- CdZn$_{3}$S$_{3}$Se (space group P1): PBE0 calculated band gap 3.32 eV
- Ti$_{2}$MoMn$_{3}$ (space group P4/mmm): PET-OMat-S (machine-learned potential) enthalpy of formation -0.25 eV/atom
- PbCdSe$_{2}$ (space group R3m), P$_\text{Se}$ defect (3-fold site), 1 in 14: r2SCAN+rVV10 calculated width of the largest electronic gap close to E$_{F}$ 0.661 eV, calculated ε(lowest unoccupied) − ε(highest occupied) 0.000 eV
- RbAgO$_{2}$ (space group Pmmm): r2SCAN polycrystalline shear modulus in the Voigt-Reuss-Hill approximation 23.80 GPa, E$_{VRH}$ 61.73 GPa, isotropic Poisson ratio (VRH) 0.297, v$_{L}$ (polycrystal) 3.906 km/s, polycrystalline shear wave velocity 2.100 km/s, Debye temperature Θ$_{D}$ from the average sound velocity 269.7 K
- HfTiSSe3 (space group Pm), sheet, 3 layers: rVV10 cleaving energy 0.44 J/m^2
- SrLaBiZrO$_{6}$ (space group R3): r2SCAN enthalpy of formation -3.02 eV/atom
- Sc2ZrS3 (space group P63/mmc), neutral Zr vacancy, 36-atom cell, from the pure elements: HSE06 (remark: doubtful: it includes the strain energy of another functional's geometry) E$_{f}$ 1.09 eV
- BaGe$_{7}$As$_{3}$P$_{9}$ (space group P1): r2SCAN mean As–neighbor distance (3 nearest neighbors) 2.433 angstrom
- MgHf$_{2}$O$_{5}$ (space group Cmcm): r2SCAN calculated band gap 5.51 eV
- ordered Ge$_{0.75}$Si$_{0.25}$ (110) (space group P2$_{1}$/m), 10.1 Å film, hydrogen-capped: HLE17 CBM depth below vacuum 4.47 eV
- Mo$_{3}$Ge$_{2}$Si$_{4}$ (space group I4/mmm): HSE06 calculated band gap 0.00 eV
- BaSiTe$_{3}$ (100) (space group P$\bar{1}$), 11.3 Å film: SCAN+rVV10 CBM depth below vacuum 3.46 eV
- ZrNbSi2Bi2 (space group P4mm): PBEsol mean atomic volume 20.0 Å^3/atom
- Tl$_{5}$In$_{3}$Te$_{4}$ (space group P3m1): PBEsol mean atomic volume 32.2 Å^3/atom
- In$_{8}$Ga$_{4}$Sb$_{5}$P$_{7}$ (space group C2): PBEsol calculated band gap 0.00 eV
- beta-niobium subcarbide (space group P$\bar{3}$1m), Sr$_\text{Nb}$ defect, 1 in 18: SevenNet-l3i5 (machine-learned potential) ΔE$_{sub}$ 3.43 eV